Simulation summary

Within RPBE at r²SCAN's lattice, N on O's site next to a vacancy of Ga in beta-Ga2O3 (C2/m) (charge +4, at a 4-fold site of Ga and a 4-fold site of O, C1 but nearly Cs symmetry) is found to have a mean N–O distance (defect N to 3 O neighbours) of 1.266 angstrom.
Within PBEsol at r²SCAN's lattice, the N_{i} defect in monoclinic HfZrO4 (hafnium zirconate) (Pc, No. 7) (polar o-phase, Hf/Zr on alternating (001) planes, q = +3, defect point group C1) is found to have a mean N–O distance (defect N to 3 O neighbours) of 1.422 angstrom.